Calculated properties

LaNi4CuGa2 in R-3m, no. 166; r²SCAN; V_zz at the La nucleus -18.2 ×10²¹ V/m²; La-site field-gradient asymmetry parameter 0.00; abs(C_Q) for La 90.9 MHz; highest nuclear quadrupole resonance frequency of lanthanum 19.5 MHz; V_zz at the Cu nucleus 0.43 ×10²¹ V/m²; Cu-site field-gradient asymmetry parameter 0.00
C13H12ClN3O3S in P-1, no. 2; r2SCAN+rVV10; V_zz at the S nucleus 5.39 ×10²¹ V/m²; S-site field-gradient asymmetry parameter 0.32; abs(C_Q) for S 9.05 MHz; highest nuclear quadrupole resonance frequency of sulfur 4.60 MHz; V_zz at the Cl nucleus 35.5 ×10²¹ V/m²; Cl-site field-gradient asymmetry parameter 0.07
RhGeSbO6 in P-31c, no. 163; r²SCAN; V_zz at the Rh nucleus -1.48 ×10²¹ V/m²; Rh-site field-gradient asymmetry parameter 0.00; V_zz at the Ge nucleus 2.16 ×10²¹ V/m²; Ge-site field-gradient asymmetry parameter 0.00; abs(C_Q) for Ge 10.2 MHz; highest nuclear quadrupole resonance frequency of germanium 1.70 MHz
Na3MnNp2N6 in C2/m, no. 12; r²SCAN; V_zz at the Mn nucleus -5.23 ×10²¹ V/m²; Mn-site field-gradient asymmetry parameter 0.17; abs(C_Q) for Mn 41.8 MHz; highest nuclear quadrupole resonance frequency of manganese 12.5 MHz